When the reaction OH* + Hacac → acac* + H2O (Hacac = acetylacetone (enol)) on methyl-functionalized amorphous SiO₂ (model of SiOCH) with 2.8 Si-CH₃/nm² and 1.4 OH/nm² (lateral cell area 1.45 nm², under 10 Pa of gas) is calculated with transition-state theory on r²SCAN+rVV10 (remark: this method missed its lab check on sticking probabilities; a higher saddle may lie on the way; a lower path may exist; one patch of a glass that a learned potential made; the slab may have a lower form), the Arrhenius activation energy of the surface reaction starting from the adsorbed state at 250 °C is 1.33 eV, the log10 of the prefactor of the reaction from the adsorbed state in s⁻¹ at 250 °C is 12.1, the decadic logarithm of the rate coefficient in s⁻¹ for reaction out of the adsorbed state at 250 °C is -0.7, the log10 of the reverse rate constant in s⁻¹ at 250 °C is 8.2 and the base-10 logarithm of the reactive sticking coefficient, 250 °C is -11.2.

When the reaction Hf(MeCp)2Me2 → C14H19Hf* + H* (by C-H scission; Hf(MeCp)2Me2 = dimethylbis(methylcyclopentadienyl)hafnium) at a full inhibitor layer of aniline (bound by aniline → C6H6N* + ½ H2; 2.0 per nm²), less one molecule per cell, on bare W(110) (1.48 nm² cell, gas at 10 Pa) is calculated with transition-state theory on r²SCAN+rVV10 (remark: not checked against measurements; an unconfirmed saddle; with estimated vibrations), the Arrhenius activation energy of the surface reaction starting from the adsorbed state at 250 °C is 0.27 eV, the log10 of the prefactor of the reaction from the adsorbed state in s⁻¹ at 250 °C is 13.1, the decadic logarithm of the rate coefficient in s⁻¹ for reaction out of the adsorbed state at 250 °C is 10.5, the log10 of the reverse rate constant in s⁻¹ at 250 °C is 0.0 and the base-10 logarithm of the reactive sticking coefficient, 250 °C is 0.0.

We ran transition-state theory on optB88-vdW//r²SCAN+rVV10 on the reaction N-H* + Ge2H6 → N-GeH3* + GeH4 on amorphous Si3N4 with 4.3 NH2 and 4.3 NH per nm² (1.16 nm² cell, gas at 10 Pa) (remark: r2SCAN+rVV10 missed its lab check on sticking probabilities; its edge-sharing tetrahedra may be unusually reactive; one patch of a glass that a learned potential made; the slab has a lower form) and found that its Arrhenius activation energy of the surface reaction starting from the adsorbed state at 250 °C is 1.34 eV, its decadic logarithm of the rate coefficient in s⁻¹ for reaction out of the adsorbed state at 250 °C is -0.6, its log10 of the reverse rate constant in s⁻¹ at 250 °C is 0.2 and its base-10 logarithm of the reactive sticking coefficient, 250 °C is -12.4.